{"formula": "TiB₂", "sg": "P6/mmm", "case": "migration of the chlorine interstitial, along the fastest diffusion direction, in the (001) plane", "xc": "PBEsol + harmonic transition-state theory on rescaled r²SCAN geometries and vibrations", "remark": "not checked against measurements; the barrier for three-dimensional diffusion is at rougher settings; one hop wasn't confirmed by a DFT saddle, so a barrier may be higher; most of the impurity would be trapped at vacancies, so a measured diffusivity would be lower", "log10 of the diffusion coefficient in m²/s at 100 °C": -20.9, "log10 of the diffusion coefficient in m²/s at 400 °C": -14.5, "log10 of the diffusion coefficient in m²/s at 800 °C": -11.5, "activation energy for diffusion from the Arrhenius slope at 400 °C [eV]": 1.07, "log₁₀ of the diffusivity prefactor in m²/s at 400 °C": -6.4}
{"formula": "WSi₂", "sg": "I4/mmm", "case": "migration of the carbon interstitial, along the fastest diffusion direction, in the (001) plane", "xc": "r²SCAN+rVV10 + harmonic transition-state theory on rescaled r²SCAN geometries and vibrations", "remark": "not checked against measurements; most of the impurity would be trapped at vacancies, so a measured diffusivity would be lower", "log10 of the diffusion coefficient in m²/s at 100 °C": -17.7, "log10 of the diffusion coefficient in m²/s at 400 °C": -12.9, "log10 of the diffusion coefficient in m²/s at 800 °C": -10.5, "activation energy for diffusion from the Arrhenius slope at 400 °C [eV]": 0.81, "log₁₀ of the diffusivity prefactor in m²/s at 400 °C": -6.8}
{"formula": "excess helium atom in a-WSi₂", "case": "without quantum tunnelling, averaged across cells", "xc": "r²SCAN + harmonic transition-state theory", "remark": "not checked against measurements; a most stable site has a host atom moved to another place, and a lower one may have been missed; for H in metallic glasses such barriers are mostly above the measured ones; a learned potential made the glass; may be off by several orders of magnitude", "log10 of the diffusion coefficient in m²/s at 25 °C": -50.2, "log10 of the diffusion coefficient in m²/s at 100 °C": -41.4, "log10 of the diffusion coefficient in m²/s at 400 °C": -25.9}
{"formula": "TiTaN₂", "sg": "I4₁/amd", "case": "migration of the oxygen interstitial, migration through the N site with O kicking out its occupant, in the [001] direction of maximum diffusivity", "xc": "PBEsol + harmonic transition-state theory on rescaled r²SCAN geometries and vibrations", "remark": "not checked against measurements; the real crystal is probably full of vacancies, unlike this ideal one; one saddle of the network is mostly a move of host atoms, with an assumed prefactor; most of the impurity would be trapped at vacancies, so a measured diffusivity would be lower", "log10 of the diffusion coefficient in m²/s at 100 °C": -27.5, "log10 of the diffusion coefficient in m²/s at 400 °C": -18.0, "log10 of the diffusion coefficient in m²/s at 800 °C": -13.7, "activation energy for diffusion from the Arrhenius slope at 400 °C [eV]": 1.57, "log₁₀ of the diffusivity prefactor in m²/s at 400 °C": -6.3}
{"formula": "Co", "sg": "P63/mmc", "case": "S migration by the interstitial mechanism, ferromagnetic, in the slowest direction, along [001]", "xc": "PBEsol + harmonic transition-state theory on rescaled RPBE geometries and vibrations", "remark": "not checked against measurements; most of the impurity would be trapped at vacancies, so a measured diffusivity would be lower", "log10 of the diffusion coefficient in m²/s at 100 °C": -18.9, "log10 of the diffusion coefficient in m²/s at 400 °C": -13.8, "log10 of the diffusion coefficient in m²/s at 800 °C": -11.4, "activation energy for diffusion from the Arrhenius slope at 400 °C [eV]": 0.85, "log₁₀ of the diffusivity prefactor in m²/s at 400 °C": -7.3}
{"formula": "Ni₂Si", "sg": "Pnma", "case": "migration of the boron interstitial, transport along [100], the axis of lowest mobility", "xc": "RPBE + harmonic transition-state theory on rescaled r²SCAN geometries and vibrations", "remark": "not checked against measurements; most of the impurity would be trapped at vacancies, so a measured diffusivity would be lower; reaching this path from the most stable site may cost more", "log10 of the diffusion coefficient in m²/s at 100 °C": -17.4, "log10 of the diffusion coefficient in m²/s at 400 °C": -12.4, "log10 of the diffusion coefficient in m²/s at 800 °C": -10.1, "activation energy for diffusion from the Arrhenius slope at 400 °C [eV]": 0.83, "log₁₀ of the diffusivity prefactor in m²/s at 400 °C": -6.2}
{"formula": "an extra O atom in amorphous Ti35Si22N43", "case": "mean over cells, no tunneling", "xc": "RPBE + harmonic transition-state theory on rescaled r²SCAN geometries and vibrations", "remark": "not checked against measurements; mostly host atoms move at a saddle, so the prefactor is poor; a most stable site has a host atom moved to another place, and a lower one may have been missed; a site's energy may be too low, if the glass itself settled; a cell of the glass isn't fully settled; the settled glass's own saddles weren't calculated, which makes the barrier unsure; for H in metallic glasses such barriers are mostly above the measured ones; a learned potential made the glass; may be off by several orders of magnitude", "log10 of the diffusion coefficient in m²/s at 25 °C": -45.2, "log10 of the diffusion coefficient in m²/s at 100 °C": -37.4, "log10 of the diffusion coefficient in m²/s at 400 °C": -23.7}
{"formula": "excess nitrogen atom in a-Ru₃₇Ta₃₇N₂₆", "case": "without quantum tunnelling, averaged across cells", "xc": "PBEsol + harmonic transition-state theory on rescaled r²SCAN geometries and vibrations", "remark": "not checked against measurements; exchange with the host's own atoms wasn't searched, and may be easier; for H in metallic glasses such barriers are mostly above the measured ones; a learned potential made the glass; may be off by several orders of magnitude", "log10 of the diffusion coefficient in m²/s at 25 °C": -41.8, "log10 of the diffusion coefficient in m²/s at 100 °C": -34.7, "log10 of the diffusion coefficient in m²/s at 400 °C": -22.1}
{"formula": "TiSi2", "sg": "Cmcm", "case": "N migration by the interstitial mechanism, in the slowest direction, along [010]", "xc": "PBEsol + harmonic transition-state theory on rescaled r²SCAN geometries and vibrations", "remark": "not checked against measurements; an unconverged hop may be higher", "log10 of the diffusion coefficient in m²/s at 100 °C": -25.7, "log10 of the diffusion coefficient in m²/s at 400 °C": -16.8, "log10 of the diffusion coefficient in m²/s at 800 °C": -12.7, "activation energy for diffusion from the Arrhenius slope at 400 °C [eV]": 1.48, "log₁₀ of the diffusivity prefactor in m²/s at 400 °C": -5.7}
{"formula": "TiAl", "sg": "P4/mmm", "case": "migration of the bromine interstitial, in the direction of most rapid transport, [001]", "xc": "PBEsol + harmonic transition-state theory on rescaled r²SCAN geometries and vibrations", "remark": "not checked against measurements; run without spin, though r2SCAN would give the crystal moments; most of the impurity would be trapped at vacancies, so a measured diffusivity would be lower", "log10 of the diffusion coefficient in m²/s at 100 °C": -29.6, "log10 of the diffusion coefficient in m²/s at 400 °C": -19.0, "log10 of the diffusion coefficient in m²/s at 800 °C": -14.1, "activation energy for diffusion from the Arrhenius slope at 400 °C [eV]": 1.77, "log₁₀ of the diffusivity prefactor in m²/s at 400 °C": -5.8}
{"formula": "MoP", "sg": "P-6m2", "case": "Cl migration by the interstitial mechanism, on the way Cl takes a site of P and pushes that atom out, in the slowest direction, within the (001) plane", "xc": "RPBE + harmonic transition-state theory on rescaled r²SCAN geometries and vibrations", "remark": "not checked against measurements; the small cell strains the saddle, raising its energy; one saddle of the network is mostly a move of host atoms, with an assumed prefactor; most of the impurity would be trapped at vacancies, so a measured diffusivity would be lower; reaching this path from the most stable site may cost more", "log10 of the diffusion coefficient in m²/s at 100 °C": -39.0, "log10 of the diffusion coefficient in m²/s at 400 °C": -24.2, "log10 of the diffusion coefficient in m²/s at 800 °C": -17.3, "activation energy for diffusion from the Arrhenius slope at 400 °C [eV]": 2.47, "log₁₀ of the diffusivity prefactor in m²/s at 400 °C": -5.7}
{"formula": "IrSi", "sg": "Pnma", "case": "migration of the chlorine interstitial, in the direction of most rapid transport, [010]", "xc": "PBEsol + harmonic transition-state theory on rescaled r²SCAN geometries and vibrations", "remark": "not checked against measurements; the small cell strains the interstitial, raising its energy; the small cell strains the saddle, raising its energy; most of the impurity would be trapped at vacancies, so a measured diffusivity would be lower", "log10 of the diffusion coefficient in m²/s at 100 °C": -19.2, "log10 of the diffusion coefficient in m²/s at 400 °C": -13.8, "log10 of the diffusion coefficient in m²/s at 800 °C": -11.3, "activation energy for diffusion from the Arrhenius slope at 400 °C [eV]": 0.89, "log₁₀ of the diffusivity prefactor in m²/s at 400 °C": -7.1}